Calculated properties

Q: What does DSH give for SrB2S4 (R-3) (+3% biaxial strain in the (0001) plane)?
A: The calculated bandgap is 4.89 eV.

Task: estimate the r²SCAN+D3(BJ) result for trigonal WSSe (P3m1) (+0.75% biaxial strain in the (0001) plane).
Answer: atomic volume 19.4 Å^3/atom

Q: What does DFT-PBEsol give for LiGe2P3 (Imm2)?
A: The bulk elastic modulus is 57 GPa.

Q: What does SevenNet-l3i5 (machine-learned potential) give for tetragonal intermetallic TaNbZn$_6$ (P4/mmm)?
A: The elastic stiffness constant C$_{44}$ is 58.93 GPa, the Poisson's ratio from the Hill-averaged bulk and shear moduli is 0.356, the polycrystalline longitudinal sound velocity is 4.592 km/s, the transverse elastic wave velocity in the polycrystal is 2.170 km/s and the Debye temperature Θ$_D$ from the average sound velocity is 292.8 K.

Task: estimate the DFT-PBEsol result for HfSiO4 (I41/amd).
Answer: direction-averaged hole mass m$_h$ (harmonic mean) 2.235 m0

Task: estimate the PBEsol+DMFT result for rhombohedral intermetallic Y$_2$RuCo$_3$ (R-3m).
Answer: largest lasting magnetic moment of any d shell in the paramagnetic regime 0.383 Bohr magnetons, largest instantaneous d-shell magnetic moment 1.514 Bohr magnetons and m*/m$_{band}$ 1.566

Q: What does DFT-r2SCAN give for YBr3 (P63/m) (remark: doubtful: it relaxed to a cell whose proportions differ from the given one's by over 8%)?
A: The average electron effective mass is 1.42 m0.

Task: estimate the MACE-MPA-0 (machine-learned potential) result for orthorhombic intermetallic Fe$_2$Co$_5$ (Immm).
Answer: G$_H$ 47.05 GPa, aggregate Young's modulus Y (VRH) 128.0 GPa, Poisson's ratio from the Hill-averaged bulk and shear moduli 0.360, polycrystalline longitudinal sound velocity 5.034 km/s, transverse elastic wave velocity in the polycrystal 2.351 km/s and Debye temperature Θ$_D$ from the average sound velocity 350.9 K